Calculated properties

Crystal & Symmetry & Theory & Remark & Energy relative to the composition-weighted average of UN$_2$ and WN$_2$ in their Fm-3m forms [meV atom⁻¹] \\
\hline
U3WN8 & Pm-3m & DFT (PBEsol) & doubtful: the cell and its end members may not have kept one structure & 65.47 \\